First-principles data

We ran PBEsol on P$_\text{O}$ in titanium(IV) oxide in P3$_1$21, No. 152 (on 1 of 18 sublattice sites) and found that its computed HOMO-LUMO gap is 0.843 eV. We ran PET-MAD-S 1.6+D3(BJ) (machine-learned potential) on V$_\text{S}^{0}$ in CuGaSSe in I2$_1$2$_1$2$_1$, No. 24 (32-atom host supercell, chemical potentials taken from the elemental phases) and found that its energy of formation is 3.17 eV. We ran LDA on the (1 0 0) surface plane of disilver selenide in Cmcm, No. 63 (thickness t = 6.8 Å) and found that its computed smallest valence-to-conduction band gap at the same k-point is 1.145 eV. When bulk Ag2Se (orthorhombic, P212121) is measured, the band gap is 0.15 eV. We ran PBEsol on spinel CuCrTiS$_4$ in Imma, No. 74 and found that its V/N is 16.8 Å³ per atom. We ran LDA on the (010) surface of WMoGeSi3 in Amm2 (6.9 Å film) and found that its E$_{vac}$ − E$_F$ is 4.39 eV. When the (0 0 1) surface plane of PtCu$_4$ in Immm, No. 71 (thickness t = 19.5 Å) is calculated with r2SCAN, the E$_{vac}$ − E$_F$ is 4.42 eV. We ran r2SCAN on Ga substituting for Mg (next to 1 Se and 3 Te) in Mg3SeTe2 in P63mc (1 in 18) and found that its computed widest gap in the density of states around E$_F$ is 1.778 eV and its computed HOMO-LUMO gap is 0.000 eV. When Zr3Te2S in R32 is calculated with PET-MAD-S 1.6 (machine-learned potential), the heat of formation is -1.23 eV/atom.